MFM capacitor at 0 V (ferroelectric: tetragonal P4mm PbTiO<sub>3</sub> (001), both electrodes: Pt (001)), 17 cation planes thick, ending in PbO, fcc Pt strained to fit the film, abrupt single-domain model, with Sr in place of all the outermost cations at its top interface, polarized toward the top interface
functional: TASK on r2SCAN+rVV10 geometries
remark: the same calculation in HSE06 missed its lab check; carriers spilled into the film in r2SCAN+rVV10, so barriers and fields reflect a pinned band edge, not the interface
electron Schottky barrier height with polarization pointing away from the interface: 1.38 eV
electron barrier Φ<sub>e</sub> at the interface with positive bound polarization charge: -0.29 eV
hole barrier height for polarization directed away from the interface: 1.11 eV
Φ<sub>p</sub> (P pointing toward the interface): 2.78 eV

MFM capacitor at V = 0 (film: Pca21 Hf<sub>0.5</sub>Zr<sub>0.5</sub>O<sub>2</sub> (001), both electrodes: W (110)), 8 cation planes thick, ordered alloy, bcc W strained to fit the film, abrupt single-domain model, polarization counted from cubic fluorite, with 1/2 O removed for each outermost cation at its top interface, polarized toward the top interface
functional: HSE06 band edges on the r2SCAN+rVV10 line-up
remark: this method missed its lab check
electron Schottky barrier height with polarization pointing away from the interface: 1.95 eV
electron barrier Φ<sub>e</sub> at the interface with positive bound polarization charge: 1.49 eV
hole barrier height for polarization directed away from the interface: 3.82 eV
Φ<sub>p</sub> (P pointing toward the interface): 4.29 eV